DFT results

DFT-PBEsol predicts that the Pt-Fe compound PtFe [R-3m, rhombohedral] has a mass per unit volume of 15.42 g/cc, a mean nearest-neighbour distance of 2.660 angstrom, a lattice parameter a of 2.687 angstrom, a c-axis length of 12.96 angstrom and an average distance from the Fe site to its 12 nearest neighbors of 2.674 angstrom. In the lab, PtFe (tetraferroplatinum, P4/mmm) shows a density of 15.07 g/cm³. DFT-PBEsol gives BaHg [Pm-3m] a mass per unit volume of 8.241 g/cc, a mean nearest-neighbour distance of 3.536 angstrom, a lattice parameter a of 4.083 angstrom and an average distance from the Ba site to its 8 nearest neighbors of 3.536 angstrom. Experiment gives it a = 4.131 Å (B2).